Computed values

α-quartz silicon(IV) oxide, Si-site Ga paired with K at an interstitial site (Ga_{Si}–K_{i}), charge +1, spin 1/2, about C1 symmetry, nucleus: O with 1 Si at 1.69 Å and 1 Ga at 1.93 Å, with the most spin / r2SCAN on HSE06 geometries (remark: HSE06, which gave the structure, may spread the hole too far) / electric quadrupole interaction constant eQV_zz/h of O-17 -8.53 MHz / site spin magnetisation (Voronoi-cell integration) 0.608 electrons
alpha-aluminium oxide, O-site C paired with Al-site Ge (C_{O}–Ge_{Al}), charge 0, spin 1/2, about C1 symmetry, nucleus: O with 3 Al at 1.87 to 1.99 Å and 1 Ge at 2.03 Å, 2.76 Å from the atom with the most spin / r2SCAN on HSE06 geometries / electric quadrupole interaction constant eQV_zz/h of O-17 2.85 MHz / site spin magnetisation (Voronoi-cell integration) 0.021 electrons
monoclinic hafnium dioxide, Hf-site Nb paired with Hf-site Sr (Nb_{Hf}–Sr_{Hf}), charge -2, spin 1/2, about C1 symmetry, nucleus: O with 1 Nb at 2.04 Å and 2 Hf at 2.06 to 2.12 Å, 2.04 Å from the atom with the most spin / PBEsol on HSE06 geometries (remark: the sign means little, as η is near 1) / electric quadrupole interaction constant eQV_zz/h of O-17 1.50 MHz
rutile germanium oxide, Ge-site Cd (Cd_{Ge}), charge -1, spin 1/2, about D2h symmetry, nucleus: O with 2 Ge at 1.79 Å and 1 Cd at 2.11 Å, 2.11 Å from the atom with the most spin, mean of 2 alike / r2SCAN on HSE06 geometries (remark: the sign means little, as η is near 1) / electric quadrupole interaction constant eQV_zz/h of O-17 6.48 MHz